First-principles data

bare β-Ga2O3(010), N atom (in C2H6N; bonded to 2 C, and to Ga of the surface) of reacted SiH(NMe2)3 (split into C4H12N2Si (on Ga and O), H (on Ga) and C2H6N (on Ga)), coverage 0.73 per nm² | HSE06 ΔSCF on r2SCAN+rVV10 geometries (remark: not checked against measurements; the surface is metastable, as it has a lower form; other products may be lower) | N 1s core-electron binding energy shift (ΔCEBE) from N attached to 2 C and one Si in gaseous (Me2N)3SiH -0.22 eV
amorphous Ga-Zn oxide (Ga:Zn = 5:1), Ga atom (with a share of the trapped electrons; neighbours O at 1.89, 1.90 and 1.93 Å; nearest metal Ga at 2.63 Å; 1.65 Å from the defect) at an O vacancy (charge 0; the missing O was bonded to 3 Ga; nearest metals Ga at 1.6 Å, Ga at 1.7 Å, Ga at 2.3 Å, Ga at 3.2 Å and Ga at 3.3 Å) | HSE06 ΔSCF on r2SCAN geometries (remark: not checked against measurements; a learned potential made the glass; includes a lasting rearrangement of the glass) | gallium 2p core-level binding energy minus its mean value in the film without defects -0.31 eV
alpha-Al$_2$O$_3$, Y–Zn defect pair (Y$_\text{Al}$–Zn$_\text{Al}$), charge +1, spin 1, about C1 symmetry, nucleus: O with 2 Al at 1.89 to 1.91 Å, 1 Zn at 2.05 Å and 1 Y at 2.12 Å, 2.61 Å from the atom with the most spin | HSE | ¹⁷O HFC principal value A$_{ii}$ (lowest in magnitude) -11.0 MHz | oxygen-17 hyperfine interaction tensor eigenvalue with the middle absolute value -15.0 MHz | ¹⁷O principal hyperfine coupling constant (largest in magnitude) -68.0 MHz | A$_{iso}$^core(¹⁷O) 16.8 MHz
amorphous indium-gallium oxide (1:2 In:Ga), Ga atom (bonded to 4 O; 2.70 Å from the defect) at interstitial H (charge +1; as a hydroxyl; nearest metals Ga at 2.5 Å, Ga at 2.7 Å, Ga at 2.7 Å, In at 2.7 Å and Ga at 3.3 Å) | LAK on r2SCAN geometries (remark: such values missed their lab check; a learned potential made the glass) | C_Q(⁷¹Ga) 13.7 MHz
TiSi (space group Pnma), Rh impurity, rich limits set by the pure elements or spontaneous vacancies, ignoring other compounds | RPBE on r2SCAN geometries (remark: the same calculation in r2SCAN missed its lab check; this route is in doubt) | Ti-rich equilibrium activation enthalpy of diffusion via V_Si, with its most stable site as the zero of energy 2.90 eV | activation energy for Si-vacancy-mediated diffusion at equilibrium under Si-rich conditions, referenced to the most stable site 5.46 eV
amorphous In-Ga-Zn oxide (In:Ga:Zn = 2:3:1), O atom (bonded to 2 Ga and 1 Zn; 3.06 Å from the defect) at an O vacancy with one H 3.9 Å away (charge -1; as H on metal; the missing O was bonded to 1 In, 2 Ga and 1 Zn; the metals nearest to the vacant site are Zn at 1.5 Å, Ga at 1.8 Å, Ga at 2.1 Å, Zn at 2.6 Å and In at 3.6 Å) | r²SCAN (remark: not checked against measurements; a learned potential made the glass; metals trap two of the electrons, and in HSE06 such forms are almost never as stable as charge +1; without the cell's charged background, about 0.2 eV higher per unit of positive charge; with the core hole its sign may differ) | initial-state O 1s core-level binding energy shift relative to the O average in the defect-free film -0.33 eV | O 1s BE shift (initial state only, same atom, defective minus pristine) 0.09 eV
m-HfO$_2$ (111) slab in vacuum (P21/c, 6 cation layers), bare, doped with 1 Si for Hf per 49 Å² cell, dopants in the second cation layer | r2SCAN+rVV10 (remark: not checked against measurements) | Si substitution energy referenced to α-cristobalite (taken up) and monoclinic HfO$_2$ (given off) 1.543 eV per Si | change in the vacuum level difference across the slab relative to the undoped slab (surface closer to the dopants minus surface farther away) -0.03 eV
reaction of AlH(CH$_3$O)(CH$_3$) with CH$_3$OH to form AlH(CH$_3$O)$_2$ and CH$_4$ in the gas phase | transition-state theory with Eckart tunneling on ωB97M-V//ωB97X-D3(BJ) (remark: this method missed its lab check on rates; overstated, as the saddle lies below the reactants) | log10 of the reaction efficiency k/k$_{coll}$ at 100 °C in the high-pressure limit -3.8 | log10 of the reaction efficiency k/k$_{coll}$ at 200 °C in the high-pressure limit -4.1 | log10 of the reaction efficiency k/k$_{coll}$ at 300 °C in the high-pressure limit -4.3 | log10 of the reaction efficiency k/k$_{coll}$ at 400 °C in the high-pressure limit -4.4